DFT results

interstitial-type O defect near the boundary of non-crystalline HfO2 on non-crystalline In2O3, depth 0.0 Å in a-HfO2 from interface 1, q = +2: 1 Hf and 2 O neighbours, q = -2: 2 Hf and 1 In neighbours by r2SCAN (remark: one site in one model; a metastable level in HSE06; not converged with the cell's size; the same calculation in HSE06 missed its lab check) → defect level (-1/-2) above EV of a-In2O3 0.69 eV